Computed values

Calculations on tetragonal Al<sub>2</sub>Ga<sub>2</sub>Ru<sub>4</sub>Si (space group I4/mmm) with r²SCAN yield a net spin moment of 0.00 μB/atom.
Calculations on the (110) cubic GaPt surface (space group P2<sub>1</sub>3) with r²SCAN yield an electron work function of 4.79 eV.
With GGA-PBE, we obtain for the (10-10) surface of NbRh5 (space group P-62m) an electron work function of 4.46 eV.
With r²SCAN, we obtain for monoclinic SnCu<sub>2</sub>F<sub>6</sub> (space group C2/m) a heat of formation of -1.99 eV atom⁻¹.
Calculations on tetragonal Tl<sub>3</sub>Dy<sub>5</sub> (space group I4/mcm) (no spin) with r²SCAN yield a density ρ of 10.61 g cm⁻³ and a density of states at the Fermi energy of 0.733 per eV per atom.
Calculations on orthorhombic Re<sub>2</sub>ThB<sub>2</sub> (space group Fddd) with r²SCAN yield a heat of formation of -0.34 eV atom⁻¹.
With r²SCAN, we obtain for monoclinic Sc<sub>8</sub>LiK<sub>7</sub>Cl<sub>16</sub>F<sub>16</sub> (space group C2) a bulk modulus of 23 GPa.
With r2SCAN+rVV10, we obtain for trigonal PdBaTeO<sub>6</sub> (space group P312) a heat of formation of -1.56 eV atom⁻¹.
With r²SCAN, we obtain for tetragonal GaPdPt<sub>2</sub> (space group P4/mmm) a heat of formation of -0.46 eV atom⁻¹.
Calculations on rock-salt EuS (space group Fm-3m) with HSE yield a computed direct gap E<sub>g</sub>^dir of 1.00 eV and a density ρ of 5.73 g cm⁻³. In the lab, EuS (Fm-3m) shows a density of 5.75 g/cm³ (cubic).
With r2SCAN+rVV10, we obtain for rhombohedral RbGeBr<sub>3</sub> (space group R3m) a heat of formation of -1.17 eV atom⁻¹.
Calculations on PbMg2I6 (space group P-3m1) with r2SCAN+rVV10 yield a frequency of the softest optical mode at the Brillouin-zone center of 13 1/cm and a top of the phonon spectrum at Γ with the LO–TO correction applied of 275 1/cm.